formula; space group; theory; result
Cs2HgI2F2; I4/mmm, no. 139; r2SCAN+rVV10; "Cs 5p PDOS per atom integrated over occupied states 6.0; centroid of the occupied Cs 5p PDOS (E_VBM = 0) -6.42 eV; Hg 5d PDOS per atom integrated over occupied states 10; centroid of the occupied Hg 5d PDOS (E_VBM = 0) -5.12 eV; I 5p PDOS per atom integrated over occupied states 5.5; centroid of the occupied I 5p PDOS (E_VBM = 0) -0.85 eV"
Ba2Rh4InSn; P-3m1, no. 164; DFT-r2SCAN; "In 5p PDOS per atom integrated over occupied states 2.2; occupied In 5p band center relative to the Fermi level -2.66 eV; Sn 5s PDOS per atom integrated over occupied states 1.5; occupied Sn 5s band center relative to the Fermi level -7.81 eV; Sn 5p PDOS per atom integrated over occupied states 2.9; occupied Sn 5p band center relative to the Fermi level -2.79 eV"
Heusler Co2ZrSn; -; DFT-r2SCAN; "Co 3d PDOS per atom integrated over occupied states 7.9; occupied Co 3d band center relative to the Fermi level -1.89 eV; Zr 4d PDOS per atom integrated over occupied states 3.3; occupied Zr 4d band center relative to the Fermi level -2.59 eV; Sn 5s PDOS per atom integrated over occupied states 1.3; occupied Sn 5s band center relative to the Fermi level -8.63 eV"
BaAg2In4; Cmmm; DFT-r2SCAN; "Ba 5p PDOS per atom integrated over occupied states 6.0; occupied Ba 5p band center relative to the Fermi level -13.99 eV; Ag 4d PDOS per atom integrated over occupied states 9.8; occupied Ag 4d band center relative to the Fermi level -5.00 eV; In 5s PDOS per atom integrated over occupied states 1.3; occupied In 5s band center relative to the Fermi level -4.93 eV"
LiMnI3; C2/m, no. 12; r2SCAN+U+rVV10; "Mn 3d PDOS per atom integrated over occupied states 5.3; centroid of the occupied Mn 3d PDOS (E_VBM = 0) -3.60 eV; I 5p PDOS per atom integrated over occupied states 5.6; centroid of the occupied I 5p PDOS (E_VBM = 0) -1.50 eV"
PtCu2Zn5; I4/mmm, no. 139; DFT-r2SCAN; "Pt 5d PDOS per atom integrated over occupied states 9.4; occupied Pt 5d band center relative to the Fermi level -3.76 eV; Cu 3d PDOS per atom integrated over occupied states 9.8; occupied Cu 3d band center relative to the Fermi level -3.50 eV; Zn 3d PDOS per atom integrated over occupied states 10; occupied Zn 3d band center relative to the Fermi level -7.86 eV"
Cs2NaGeCl5; Cmc21; r2SCAN+rVV10; "Cs 5p PDOS per atom integrated over occupied states 6.0; centroid of the occupied Cs 5p PDOS (E_VBM = 0) -7.31 eV; Ge 4s PDOS per atom integrated over occupied states 1.9; centroid of the occupied Ge 4s PDOS (E_VBM = 0) -6.03 eV; Ge 4p PDOS per atom integrated over occupied states 1.6; Cl 3p PDOS per atom integrated over occupied states 5.6"
anti-Th3P4-type Nd4Bi3; -; r2SCAN+rVV10; "Nd 5d PDOS per atom integrated over occupied states 2.2; occupied Nd 5d band center relative to the Fermi level -2.09 eV; Bi 6s PDOS per atom integrated over occupied states 1.6; occupied Bi 6s band center relative to the Fermi level -11.14 eV; Bi 6p PDOS per atom integrated over occupied states 3.7; occupied Bi 6p band center relative to the Fermi level -2.70 eV"